DFT (r2SCAN) predicts that calcite-type GaBO3 has a m_e* of 0.53 m_0.
DFT (PBE) gives R8 Ge an electronic density of states near the Fermi level (within about 0.2 eV) of 0.141 states/eV per atom, a VRH shear modulus G of 39.39 GPa, a VRH-averaged elastic modulus E of 95.56 GPa, a total energy per atom referenced to the hexagonal diamond (lonsdaleite) phase of 124.2 meV per atom, a ν_H of 0.213 and a H_V (empirical estimate) of 5.948 GPa. In experiments on Ge (Fd-3m), the shear modulus is 56.4 GPa (isotropic-solid value), the Young's modulus is 132 GPa, the Poisson's ratio is 0.27 (298 K) and the microindentation hardness is 7.644 GPa.
DFT (PBE) gives Al2GaNAs2 in P3m1 a formation energy of -0.26 eV atom⁻¹.
DFT (PBE) predicts that HfWSbP in Imm2 (-2.4% biaxial strain in the (001) plane) (remark: doubtful) has a ⟨v_F⟩ of 4.471 10⁵ m/s.
PET-OMat-S (machine-learned potential) gives ordered Co3As0.5P0.5 in C2 (ε_biax = -1.5% in the (010) plane) a strain energy per atom of 3.976 meV per atom and an average of the two in-plane principal stresses (tension taken as positive) of -3.809 GPa.
DFT (PBEsol) predicts that LaSc3O6 in P3m1 has a mass per unit volume of 5.068 g/cm³, an average distance from each atom to its closest neighbor of 2.159 angstrom, a unit cell dimension a of 3.526 angstrom, a unit cell dimension c of 11.26 angstrom and an avg. 1NN shell distance (Sc site) of 2.145 angstrom.
DFT (PBEsol) gives PdAu4 in C2/m (ε_biax = +3% in the (010) plane) a volume per atom of 16.8 Å^3/atom.
PET-OMAD-S+D3(BJ) (machine-learned potential) gives ordered W0.5Mo0.5Se2 in P-6m2 (ε_biax = +1.2% in the (0001) plane) a strain energy per atom of 4.110 meV per atom and an average of the two in-plane principal stresses (tension taken as positive) of 2.859 GPa.